Calculated properties

Compound	Case	Method	Smallest bond length between C of the adsorbate and Co of the surface [Å]	max. C-H bond length (adsorbate) [Å]
CH3 adsorbed on Co/Si-terminated CoSi(100) precovered with 2.6 acac per nm²	1.56 nm² cell, acac: acetylacetonate	rev-vdW-DF2	2.05	1.10